Relaxed structures from a DFT study of a W vacancy near the interface of h-BN on monolayer WSe2

They can include metastable forms and reference structures, such as a clean host or a free molecule. Learned potentials proposed many of the starting structures, and made any amorphous part.

A periodic cell (B84N84Se32W15, charge +1, net moment 3 μB), relaxed in r2SCAN+rVV10:
215
Lattice="13.1978 0 0 0 11.4296 0 0 0 16.7688" pbc="T T T"
Se 8.572 1.368 1.543
Se 0.25 4.203 1.548
Se 6.923 4.223 1.549
Se 5.217 7.011 1.55
Se 11.818 1.344 1.561
Se 5.267 1.355 1.641
Se 3.58 4.142 1.595
Se 10.186 4.211 1.573
Se 1.925 7.013 1.557
Se 8.522 7.068 1.569
Se 11.823 7.059 1.573
Se 0.272 9.901 1.568
Se 6.833 9.934 1.597
Se 10.161 9.915 1.571
Se 1.953 1.31 1.657
Se 3.562 9.918 1.655
W 0.233 0.37 3.239
W 6.963 0.448 3.239
W 10.175 0.392 3.239
W 1.852 3.244 3.239
W 11.832 3.246 3.239
W 5.32 3.282 3.239
W 8.541 3.251 3.239
W 0.273 6.088 3.239
W 3.576 6.077 3.239
W 6.88 6.109 3.239
W 10.173 6.115 3.239
W 1.885 8.898 3.239
W 5.191 8.875 3.239
W 8.511 8.967 3.239
W 11.818 8.966 3.239
Se 1.954 1.31 4.819
Se 5.268 1.355 4.837
Se 3.562 9.918 4.822
Se 11.818 1.344 4.917
Se 8.572 1.368 4.934
Se 3.58 4.142 4.883
Se 0.25 4.203 4.93
Se 6.922 4.223 4.929
Se 10.186 4.211 4.904
Se 1.925 7.014 4.92
Se 5.217 7.011 4.928
Se 8.522 7.068 4.908
Se 11.823 7.059 4.905
Se 0.272 9.901 4.91
Se 6.833 9.934 4.881
Se 10.161 9.915 4.906
B 2.432 0.151 8.328
B 9.031 0.151 8.345
N 3.846 0.423 8.314
N 10.445 0.423 8.329
B 0.076 0.968 8.347
B 6.674 0.967 8.347
N 1.489 1.239 8.345
B 4.317 1.783 8.327
B 10.917 1.784 8.345
N 5.732 2.057 8.337
B 1.961 2.599 8.342
N 3.375 2.872 8.328
N 9.974 2.872 8.343
B 6.203 3.416 8.342
N 1.019 3.688 8.344
N 7.618 3.688 8.348
B 3.846 4.232 8.333
B 10.445 4.233 8.347
N 5.261 4.505 8.328
N 11.859 4.505 8.341
B 1.49 5.049 8.338
B 8.089 5.049 8.343
N 2.904 5.322 8.332
N 9.502 5.322 8.345
B 5.731 5.866 8.343
N 0.547 6.138 8.33
N 7.146 6.138 8.327
B 1.019 7.499 8.341
B 7.618 7.499 8.341
N 2.433 7.771 8.345
B 5.26 8.315 8.347
N 0.076 8.587 8.338
N 6.675 8.586 8.332
B 2.904 9.132 8.335
N 4.319 9.403 8.333
B 0.547 9.948 8.335
B 7.146 9.948 8.335
N 1.961 10.22 8.322
N 8.56 10.22 8.332
B 4.789 10.764 8.325
B 11.389 10.764 8.34
N 6.203 11.037 8.329
N 12.802 11.037 8.333
N 8.088 1.239 8.36
N 12.331 2.057 8.351
B 8.56 2.599 8.357
B 12.803 3.417 8.35
B 12.33 5.866 8.351
B 3.375 6.683 8.351
B 9.974 6.683 8.363
N 4.789 6.954 8.36
N 11.388 6.954 8.372
N 9.032 7.772 8.355
B 11.86 8.314 8.36
B 9.503 9.131 8.351
N 10.918 9.403 8.352
N 2.432 0.155 11.622
N 9.03 0.155 11.622
B 3.845 0.427 11.622
B 10.444 0.428 11.623
N 0.075 0.972 11.623
N 6.673 0.972 11.621
B 1.489 1.244 11.623
B 8.088 1.244 11.622
N 4.317 1.788 11.621
N 10.916 1.788 11.623
B 5.731 2.06 11.621
B 12.33 2.06 11.623
N 1.96 2.604 11.623
N 8.559 2.605 11.622
B 3.374 2.877 11.622
B 9.973 2.877 11.622
N 6.202 3.421 11.621
N 12.801 3.421 11.623
B 1.018 3.693 11.623
B 7.616 3.693 11.622
N 3.845 4.237 11.622
N 10.444 4.237 11.623
B 5.26 4.509 11.621
B 11.859 4.51 11.623
N 1.489 5.054 11.623
N 8.088 5.054 11.622
B 2.903 5.326 11.622
B 9.502 5.326 11.622
N 5.731 5.87 11.621
N 12.33 5.87 11.623
B 0.546 6.142 11.623
B 7.145 6.142 11.622
N 3.374 6.687 11.622
N 9.973 6.687 11.623
B 4.788 6.959 11.622
B 11.387 6.959 11.623
N 1.017 7.503 11.623
N 7.616 7.503 11.622
B 2.432 7.775 11.623
B 9.03 7.775 11.622
N 5.26 8.319 11.622
N 11.858 8.319 11.623
B 0.075 8.592 11.623
B 6.673 8.592 11.621
N 2.903 9.136 11.622
N 9.502 9.136 11.622
B 4.317 9.408 11.622
B 10.916 9.408 11.623
N 0.546 9.952 11.623
N 7.145 9.952 11.621
B 1.96 10.224 11.623
B 8.559 10.224 11.622
N 4.788 10.769 11.621
N 11.387 10.769 11.623
B 6.202 11.041 11.621
B 12.801 11.041 11.623
B 2.433 0.151 14.918
B 9.032 0.151 14.9
N 3.847 0.423 14.931
N 10.446 0.423 14.917
B 0.077 0.968 14.899
B 6.675 0.967 14.898
N 1.49 1.239 14.901
N 8.089 1.239 14.884
B 4.318 1.783 14.917
B 10.918 1.784 14.901
N 5.733 2.057 14.907
N 12.332 2.057 14.896
B 1.962 2.599 14.903
B 8.561 2.599 14.887
N 3.376 2.872 14.917
N 9.975 2.872 14.902
B 6.204 3.416 14.902
B 12.804 3.417 14.896
N 1.02 3.688 14.902
N 7.619 3.688 14.896
B 3.847 4.232 14.912
B 10.446 4.233 14.899
N 5.261 4.505 14.917
N 11.86 4.505 14.906
B 1.491 5.049 14.909
B 8.09 5.049 14.901
N 2.905 5.322 14.914
N 9.503 5.322 14.9
B 5.732 5.866 14.901
B 12.331 5.866 14.896
N 0.547 6.138 14.917
N 7.147 6.138 14.917
B 3.376 6.683 14.894
B 9.975 6.683 14.882
N 4.789 6.954 14.884
N 11.389 6.954 14.875
B 1.02 7.499 14.906
B 7.619 7.499 14.903
N 2.434 7.771 14.901
N 9.033 7.772 14.89
B 5.261 8.315 14.898
B 11.86 8.314 14.887
N 0.077 8.587 14.909
N 6.676 8.587 14.912
B 2.905 9.132 14.911
B 9.504 9.131 14.894
N 4.32 9.403 14.912
N 10.918 9.403 14.894
B 0.548 9.948 14.912
B 7.146 9.948 14.909
N 1.962 10.22 14.924
N 8.561 10.22 14.912
B 4.79 10.764 14.92
B 11.389 10.764 14.906
N 6.204 11.037 14.915
N 12.803 11.037 14.913

A periodic cell (B84N84Se32W15, net moment 2 μB), relaxed in r2SCAN+rVV10:
215
Lattice="13.1978 0 0 0 11.4296 0 0 0 16.7688" pbc="T T T"
Se 1.005 1.19 1.639
Se 4.384 1.336 1.575
Se 7.636 1.297 1.561
Se 10.881 1.275 1.559
Se 2.645 4.051 1.602
Se 9.252 4.142 1.571
Se 12.529 4.106 1.56
Se 5.994 4.173 1.563
Se 0.976 6.936 1.562
Se 4.259 6.956 1.564
Se 7.578 7.019 1.572
Se 10.876 6.974 1.573
Se 9.213 9.844 1.572
Se 12.509 9.813 1.569
Se 2.582 9.854 1.63
Se 5.865 9.883 1.605
W 9.249 0.322 3.239
W 12.482 0.282 3.239
W 5.984 0.406 3.24
W 0.934 3.116 3.239
W 4.396 3.187 3.239
W 7.618 3.193 3.24
W 10.894 3.172 3.239
W 2.626 5.995 3.239
W 9.227 6.045 3.239
W 12.527 6.004 3.239
W 5.943 6.061 3.239
W 0.933 8.824 3.239
W 4.207 8.844 3.239
W 7.556 8.915 3.24
W 10.862 8.879 3.239
Se 1.008 1.19 4.836
Se 2.581 9.854 4.848
Se 4.386 1.337 4.906
Se 7.637 1.297 4.918
Se 10.882 1.275 4.918
Se 2.644 4.05 4.876
Se 9.252 4.142 4.908
Se 12.529 4.106 4.918
Se 5.994 4.173 4.915
Se 0.976 6.936 4.916
Se 4.258 6.956 4.915
Se 7.578 7.019 4.907
Se 10.876 6.974 4.905
Se 9.214 9.844 4.906
Se 12.509 9.813 4.909
Se 5.866 9.882 4.874
B 0.341 0.987 8.337
B 4.582 1.802 8.339
B 11.181 1.803 8.348
N 5.997 2.076 8.347
N 12.595 2.076 8.337
B 2.226 2.619 8.339
N 3.639 2.892 8.337
N 10.239 2.892 8.344
B 13.066 3.436 8.349
N 1.282 3.708 8.337
N 7.881 3.708 8.345
B 4.11 4.252 8.348
B 1.754 5.068 8.346
N 3.168 5.341 8.339
N 9.767 5.342 8.349
B 3.639 6.702 8.345
B 1.283 7.518 8.345
B 7.881 7.518 8.347
N 2.696 7.79 8.336
N 9.295 7.79 8.343
B 5.524 8.335 8.341
B 12.124 8.334 8.348
N 0.34 8.607 8.337
N 6.939 8.607 8.336
B 3.167 9.152 8.339
N 4.581 9.423 8.334
N 11.18 9.423 8.342
B 0.812 9.968 8.342
B 5.052 10.784 8.341
B 11.653 10.784 8.346
N 6.468 11.057 8.342
N 13.066 11.056 8.336
B 2.697 0.17 8.356
B 9.296 0.17 8.372
N 4.11 0.442 8.355
N 10.71 0.442 8.362
B 6.939 0.988 8.353
N 1.755 1.259 8.352
N 8.354 1.259 8.368
B 8.824 2.619 8.352
B 6.466 3.436 8.354
B 10.71 4.253 8.355
N 5.524 4.525 8.367
N 12.123 4.525 8.372
B 8.352 5.069 8.351
B 5.996 5.885 8.365
B 12.595 5.885 8.371
N 0.811 6.157 8.363
N 7.41 6.157 8.361
B 10.239 6.702 8.354
N 5.054 6.974 8.357
N 11.653 6.974 8.367
B 9.766 9.152 8.354
B 7.41 9.968 8.35
N 2.224 10.24 8.36
N 8.823 10.24 8.373
N 2.694 0.175 11.623
N 9.293 0.174 11.623
B 4.108 0.447 11.623
B 10.707 0.447 11.623
N 0.337 0.991 11.623
N 6.936 0.991 11.624
B 1.752 1.263 11.623
B 8.35 1.263 11.624
N 4.579 1.807 11.624
N 11.178 1.807 11.623
B 5.993 2.079 11.624
B 12.593 2.079 11.623
N 2.223 2.624 11.623
N 8.822 2.624 11.624
B 3.637 2.896 11.624
B 10.236 2.896 11.623
N 6.465 3.44 11.624
N 13.064 3.44 11.623
B 1.28 3.712 11.623
B 7.879 3.712 11.624
N 4.108 4.256 11.624
N 10.707 4.256 11.623
B 5.522 4.529 11.624
B 12.121 4.529 11.623
N 1.752 5.073 11.623
N 8.35 5.073 11.624
B 3.166 5.345 11.623
B 9.764 5.345 11.623
N 5.994 5.889 11.624
N 12.593 5.889 11.623
B 0.809 6.162 11.623
B 7.407 6.161 11.623
N 3.637 6.706 11.623
N 10.236 6.706 11.623
B 5.051 6.978 11.623
B 11.65 6.978 11.623
N 1.28 7.522 11.623
N 7.879 7.522 11.623
B 2.694 7.795 11.623
B 9.293 7.794 11.623
N 5.522 8.338 11.623
N 12.121 8.338 11.623
B 0.338 8.611 11.623
B 6.936 8.611 11.623
N 3.166 9.155 11.623
N 9.764 9.155 11.623
B 4.579 9.427 11.623
B 11.178 9.427 11.623
N 0.809 9.971 11.623
N 7.408 9.971 11.623
B 2.223 10.244 11.623
B 8.822 10.243 11.623
N 5.051 10.788 11.623
N 11.65 10.788 11.623
B 6.465 11.06 11.623
B 13.064 11.06 11.623
B 2.697 0.171 14.891
B 9.295 0.171 14.875
N 4.11 0.442 14.893
N 10.71 0.442 14.885
B 0.341 0.988 14.909
B 6.939 0.988 14.895
N 1.755 1.26 14.895
N 8.354 1.26 14.88
B 4.582 1.803 14.908
B 11.181 1.803 14.899
N 5.996 2.076 14.901
N 12.595 2.076 14.909
B 2.225 2.619 14.908
B 8.824 2.62 14.896
N 3.639 2.892 14.911
N 10.238 2.892 14.903
B 6.466 3.436 14.894
B 13.066 3.437 14.897
N 1.282 3.708 14.909
N 7.881 3.708 14.903
B 4.11 4.252 14.9
B 10.71 4.253 14.892
N 5.524 4.525 14.88
N 12.123 4.526 14.875
B 1.753 5.069 14.9
B 8.352 5.069 14.896
N 3.168 5.342 14.908
N 9.767 5.342 14.898
B 5.996 5.885 14.882
B 12.595 5.886 14.875
N 0.811 6.157 14.883
N 7.41 6.157 14.887
B 3.639 6.703 14.902
B 10.239 6.703 14.893
N 5.054 6.974 14.89
N 11.653 6.975 14.88
B 1.282 7.518 14.901
B 7.881 7.518 14.9
N 2.696 7.79 14.911
N 9.295 7.791 14.904
B 5.524 8.335 14.906
B 12.124 8.335 14.899
N 0.34 8.607 14.909
N 6.939 8.607 14.911
B 3.167 9.152 14.908
B 9.766 9.152 14.893
N 4.581 9.423 14.914
N 11.18 9.423 14.904
B 0.812 9.968 14.904
B 7.41 9.969 14.897
N 2.224 10.24 14.886
N 8.823 10.241 14.874
B 5.052 10.785 14.907
B 11.653 10.784 14.9
N 6.467 11.057 14.906
N 13.066 11.057 14.911

A periodic cell (B84N84Se32W15, charge -2, net moment 4 μB), relaxed in r2SCAN+rVV10:
215
Lattice="13.1978 0 0 0 11.4296 0 0 0 16.7688" pbc="T T T"
Se 7.71 1.253 1.548
Se 4.362 1.179 1.65
Se 1.059 1.265 1.578
Se 10.975 1.264 1.565
Se 2.746 4.038 1.594
Se 6.073 4.079 1.554
Se 9.347 4.114 1.571
Se 12.624 4.122 1.562
Se 1.118 6.929 1.56
Se 4.404 6.895 1.557
Se 7.702 6.961 1.575
Se 11.002 6.977 1.572
Se 2.799 9.82 1.631
Se 6.043 9.807 1.592
Se 9.366 9.822 1.573
Se 12.698 9.838 1.596
W 6.111 0.31 3.237
W 9.338 0.305 3.236
W 12.619 0.341 3.235
W 1.033 3.148 3.235
W 4.456 3.136 3.236
W 7.708 3.141 3.236
W 10.988 3.164 3.236
W 2.756 5.968 3.236
W 6.063 5.974 3.236
W 9.354 6.018 3.236
W 12.645 6.015 3.236
W 1.141 8.806 3.236
W 4.417 8.765 3.237
W 7.717 8.864 3.237
W 11.018 8.877 3.236
Se 4.364 1.179 4.825
Se 2.799 9.817 4.845
Se 1.063 1.263 4.889
Se 7.711 1.254 4.925
Se 10.976 1.264 4.906
Se 2.745 4.038 4.878
Se 6.073 4.079 4.919
Se 9.347 4.114 4.901
Se 12.625 4.121 4.909
Se 1.118 6.929 4.913
Se 4.404 6.894 4.917
Se 7.702 6.961 4.898
Se 11.003 6.977 4.901
Se 6.043 9.807 4.882
Se 9.367 9.822 4.9
Se 12.698 9.838 4.876
B 2.664 0.181 8.35
B 0.31 0.999 8.333
B 6.907 0.998 8.349
B 4.55 1.812 8.329
B 11.15 1.813 8.348
N 5.965 2.086 8.344
N 12.562 2.087 8.35
B 2.193 2.628 8.337
N 3.608 2.902 8.337
B 6.434 3.447 8.347
B 13.034 3.446 8.347
N 1.25 3.718 8.342
B 4.078 4.262 8.343
B 1.721 5.079 8.343
B 8.32 5.08 8.35
N 3.136 5.352 8.345
B 3.607 6.713 8.345
B 1.251 7.528 8.34
B 7.849 7.528 8.346
N 2.664 7.8 8.339
N 9.264 7.801 8.346
B 5.492 8.346 8.342
B 12.093 8.345 8.344
N 0.308 8.617 8.34
N 6.907 8.617 8.346
B 3.134 9.163 8.325
B 9.735 9.162 8.345
N 4.55 9.433 8.333
N 11.149 9.433 8.341
B 0.78 9.979 8.334
B 7.378 9.979 8.346
B 5.02 10.795 8.332
B 11.622 10.795 8.339
N 6.436 11.067 8.345
N 13.034 11.067 8.339
B 9.264 0.181 8.37
N 4.079 0.452 8.353
N 10.677 0.452 8.367
N 1.723 1.27 8.367
N 8.322 1.27 8.381
B 8.793 2.63 8.354
N 10.206 2.903 8.354
N 7.849 3.719 8.35
B 10.678 4.263 8.355
N 5.492 4.536 8.371
N 12.091 4.536 8.379
N 9.735 5.353 8.355
B 5.963 5.896 8.368
B 12.563 5.896 8.372
N 0.779 6.167 8.369
N 7.378 6.167 8.369
B 10.207 6.713 8.352
N 5.022 6.985 8.373
N 11.621 6.985 8.377
N 2.192 10.251 8.355
N 8.791 10.251 8.372
N 2.661 0.184 11.621
N 9.26 0.184 11.621
B 4.075 0.456 11.621
B 10.674 0.456 11.621
N 0.305 1 11.621
N 6.903 1 11.621
B 1.719 1.273 11.621
B 8.317 1.272 11.621
N 4.547 1.817 11.621
N 11.146 1.817 11.621
B 5.96 2.089 11.621
B 12.56 2.089 11.621
N 2.19 2.633 11.621
N 8.789 2.633 11.621
B 3.604 2.905 11.621
B 10.203 2.905 11.621
N 6.432 3.45 11.621
N 13.031 3.45 11.621
B 1.247 3.722 11.621
B 7.846 3.722 11.621
N 4.075 4.266 11.621
N 10.674 4.266 11.621
B 5.489 4.538 11.621
B 12.089 4.538 11.621
N 1.719 5.082 11.621
N 8.318 5.082 11.621
B 3.133 5.355 11.621
B 9.732 5.355 11.621
N 5.961 5.899 11.621
N 12.56 5.899 11.621
B 0.776 6.171 11.621
B 7.375 6.171 11.621
N 3.604 6.715 11.621
N 10.203 6.715 11.621
B 5.018 6.988 11.621
B 11.617 6.987 11.621
N 1.247 7.532 11.621
N 7.846 7.532 11.621
B 2.661 7.804 11.621
B 9.26 7.804 11.621
N 5.489 8.348 11.621
N 12.088 8.348 11.621
B 0.305 8.621 11.621
B 6.903 8.62 11.621
N 3.133 9.164 11.621
N 9.732 9.164 11.621
B 4.546 9.437 11.621
B 11.146 9.437 11.621
N 0.776 9.981 11.621
N 7.375 9.981 11.621
B 2.19 10.253 11.621
B 8.789 10.253 11.621
N 5.018 10.797 11.621
N 11.617 10.797 11.621
B 6.432 11.069 11.621
B 13.031 11.07 11.621
B 2.664 0.181 14.892
B 9.264 0.181 14.871
N 4.078 0.452 14.889
N 10.677 0.452 14.874
B 0.309 0.999 14.908
B 6.907 0.998 14.893
N 1.723 1.27 14.874
N 8.322 1.27 14.861
B 4.549 1.812 14.912
B 11.15 1.814 14.893
N 5.964 2.086 14.898
N 12.562 2.087 14.891
B 2.193 2.628 14.904
B 8.792 2.63 14.887
N 3.607 2.902 14.904
N 10.206 2.903 14.887
B 6.434 3.447 14.895
B 13.033 3.446 14.894
N 1.25 3.718 14.899
N 7.849 3.719 14.891
B 4.077 4.262 14.899
B 10.678 4.263 14.886
N 5.491 4.536 14.871
N 12.09 4.536 14.862
B 1.721 5.079 14.899
B 8.32 5.08 14.892
N 3.135 5.352 14.896
N 9.734 5.353 14.886
B 5.963 5.896 14.874
B 12.563 5.896 14.87
N 0.778 6.167 14.873
N 7.377 6.167 14.873
B 3.607 6.713 14.897
B 10.207 6.713 14.889
N 5.022 6.985 14.869
N 11.621 6.985 14.865
B 1.25 7.528 14.902
B 7.849 7.528 14.896
N 2.664 7.801 14.903
N 9.263 7.801 14.895
B 5.491 8.346 14.899
B 12.092 8.345 14.897
N 0.308 8.617 14.901
N 6.907 8.617 14.896
B 3.134 9.163 14.917
B 9.734 9.163 14.896
N 4.549 9.433 14.909
N 11.148 9.434 14.901
B 0.779 9.979 14.908
B 7.377 9.979 14.895
N 2.192 10.251 14.886
N 8.791 10.251 14.87
B 5.02 10.795 14.91
B 11.621 10.795 14.902
N 6.435 11.067 14.897
N 13.034 11.068 14.903

A periodic cell (B84N84Se32W15, net moment 2 μB), relaxed in r2SCAN+rVV10:
215
Lattice="13.1978 0 0 0 11.4296 0 0 0 16.7688" pbc="T T T"
Se 2.791 0.676 1.633
Se 6.17 0.817 1.581
Se 9.424 0.782 1.561
Se 12.669 0.759 1.558
Se 4.434 3.534 1.602
Se 1.12 3.591 1.558
Se 11.04 3.626 1.57
Se 7.782 3.658 1.564
Se 2.766 6.419 1.56
Se 6.048 6.441 1.563
Se 9.367 6.503 1.572
Se 12.665 6.459 1.571
Se 1.099 9.296 1.566
Se 4.37 9.336 1.627
Se 11.001 9.329 1.571
Se 7.654 9.367 1.606
W 2.722 2.6 3.237
W 6.185 2.671 3.24
W 9.407 2.678 3.24
W 12.683 2.656 3.238
W 1.118 5.489 3.237
W 4.415 5.479 3.238
W 7.732 5.546 3.239
W 11.017 5.529 3.238
W 2.721 8.308 3.236
W 5.996 8.327 3.239
W 9.345 8.399 3.239
W 12.651 8.364 3.237
W 1.074 11.197 3.235
W 11.038 11.237 3.238
W 7.774 11.321 3.243
Se 2.8 0.674 4.831
Se 4.371 9.341 4.843
Se 6.18 0.822 4.911
Se 9.428 0.783 4.919
Se 12.672 0.758 4.917
Se 4.433 3.534 4.875
Se 1.12 3.591 4.916
Se 11.042 3.626 4.907
Se 7.783 3.659 4.916
Se 2.766 6.421 4.915
Se 6.048 6.44 4.914
Se 9.368 6.503 4.906
Se 12.666 6.46 4.904
Se 1.1 9.298 4.906
Se 11.003 9.329 4.906
Se 7.654 9.365 4.875
B 2.198 0.316 8.337
N 3.611 0.587 8.349
B 6.438 1.131 8.337
B 13.038 1.131 8.345
N 1.253 1.404 8.338
N 7.853 1.404 8.347
B 4.082 1.947 8.338
B 10.681 1.948 8.349
N 5.496 2.22 8.338
N 12.095 2.221 8.343
N 3.139 3.036 8.337
N 9.738 3.036 8.343
B 3.61 4.397 8.345
B 10.209 4.397 8.35
N 5.025 4.67 8.341
B 5.496 6.03 8.344
B 3.139 6.846 8.341
B 9.738 6.846 8.345
N 4.553 7.118 8.334
N 11.152 7.119 8.344
B 0.783 7.663 8.344
B 7.381 7.663 8.339
N 2.196 7.935 8.335
N 8.795 7.935 8.338
B 5.023 8.48 8.339
N 6.438 8.751 8.332
N 13.037 8.751 8.34
B 2.669 9.296 8.343
B 0.312 10.112 8.344
B 6.909 10.112 8.339
N 1.725 10.385 8.337
N 8.324 10.385 8.344
N 5.967 11.199 8.349
B 8.795 0.316 8.352
N 10.211 0.587 8.364
B 1.725 2.764 8.35
B 8.323 2.764 8.355
B 5.967 3.58 8.35
B 12.566 3.581 8.358
N 0.782 3.853 8.375
N 7.381 3.853 8.371
N 11.624 4.67 8.352
B 1.254 5.213 8.368
B 7.852 5.213 8.363
N 2.668 5.485 8.357
N 9.267 5.485 8.355
B 12.095 6.03 8.353
N 0.312 6.302 8.362
N 6.911 6.302 8.353
B 11.623 8.48 8.355
B 9.267 9.296 8.354
N 4.081 9.568 8.362
N 10.68 9.568 8.377
B 4.553 10.928 8.353
B 11.152 10.928 8.369
N 12.566 11.2 8.355
N 2.194 0.319 11.622
N 8.793 0.319 11.624
B 3.608 0.591 11.622
B 10.207 0.591 11.623
N 6.436 1.135 11.623
N 13.035 1.135 11.622
B 1.252 1.407 11.622
B 7.85 1.407 11.624
N 4.08 1.952 11.623
N 10.679 1.952 11.623
B 5.494 2.224 11.623
B 12.093 2.224 11.623
N 1.723 2.768 11.622
N 8.322 2.768 11.624
B 3.137 3.04 11.622
B 9.736 3.04 11.623
N 5.965 3.584 11.623
N 12.564 3.584 11.622
B 0.78 3.856 11.622
B 7.379 3.856 11.623
N 3.608 4.401 11.622
N 10.207 4.401 11.623
B 5.022 4.673 11.623
B 11.621 4.673 11.623
N 1.252 5.217 11.622
N 7.851 5.217 11.623
B 2.666 5.489 11.622
B 9.264 5.489 11.623
N 5.494 6.034 11.623
N 12.093 6.034 11.622
B 0.309 6.306 11.622
B 6.908 6.306 11.623
N 3.137 6.85 11.622
N 9.736 6.85 11.623
B 4.551 7.122 11.622
B 11.15 7.122 11.623
N 0.78 7.666 11.622
N 7.379 7.666 11.623
B 2.195 7.939 11.622
B 8.793 7.939 11.623
N 5.022 8.483 11.622
N 11.621 8.483 11.623
B 6.436 8.755 11.623
B 13.035 8.755 11.622
N 2.666 9.299 11.622
N 9.264 9.299 11.623
B 4.08 9.572 11.622
B 10.679 9.571 11.623
N 0.309 10.115 11.622
N 6.908 10.116 11.623
B 1.723 10.388 11.622
B 8.322 10.388 11.623
N 4.551 10.932 11.623
N 11.15 10.932 11.623
B 5.965 11.204 11.623
B 12.564 11.204 11.622
B 2.198 0.316 14.906
B 8.795 0.316 14.896
N 3.611 0.588 14.895
N 10.211 0.588 14.884
B 6.439 1.131 14.911
B 13.038 1.132 14.899
N 1.253 1.404 14.905
N 7.853 1.404 14.902
B 4.082 1.947 14.908
B 10.681 1.948 14.898
N 5.496 2.221 14.91
N 12.095 2.221 14.902
B 1.725 2.765 14.893
B 8.323 2.764 14.893
N 3.139 3.037 14.908
N 9.738 3.037 14.904
B 5.967 3.58 14.897
B 12.567 3.582 14.887
N 0.782 3.854 14.869
N 7.381 3.853 14.877
B 3.61 4.397 14.9
B 10.21 4.397 14.897
N 5.025 4.67 14.905
N 11.624 4.671 14.894
B 1.254 5.213 14.876
B 7.852 5.213 14.884
N 2.668 5.485 14.887
N 9.267 5.485 14.891
B 5.496 6.031 14.902
B 12.095 6.031 14.892
N 0.312 6.302 14.882
N 6.911 6.302 14.893
B 3.139 6.846 14.902
B 9.738 6.846 14.901
N 4.553 7.119 14.91
N 11.152 7.119 14.901
B 0.783 7.663 14.899
B 7.381 7.663 14.907
N 2.196 7.935 14.909
N 8.795 7.936 14.909
B 5.024 8.48 14.906
B 11.623 8.48 14.89
N 6.438 8.751 14.914
N 13.037 8.751 14.904
B 2.669 9.297 14.9
B 9.267 9.297 14.893
N 4.081 9.569 14.881
N 10.68 9.568 14.869
B 0.312 10.112 14.9
B 6.909 10.113 14.908
N 1.726 10.385 14.906
N 8.324 10.385 14.903
B 4.554 10.928 14.892
B 11.152 10.928 14.877
N 5.967 11.2 14.898
N 12.566 11.2 14.889
